With HISS, we obtain for the (001) surface of V5Ru2 (space group C2/m) (13.1 Å film) a density of states within about 0.2 eV of the Fermi level of 0.497 states/eV per atom.

Calculations on the (311) surface of L12 VRh3 (4.5 Å film) with DFT-PBEsol yield a density of states within about 0.2 eV of the Fermi level of 1.149 states/eV per atom.

Calculations on the (100) surface of LaRu2GeN (space group Cmcm) (3.9 Å film) with rev-vdW-DF2 yield a density of states within about 0.2 eV of the Fermi level of 0.663 states/eV per atom.

With DFT-PBEsol, we obtain for the (100) surface of U2Ru2Sn (space group P4/mbm) (7.5 Å film) a density of states within about 0.2 eV of the Fermi level of 2.169 states/eV per atom.